Computed values

| Formula | Space group | Theory | Formation energy per atom [eV per atom] |
|---|---|---|---|
| cubic RbLiSeO₄ | F-43m | DFT-PBEsol | -1.46 |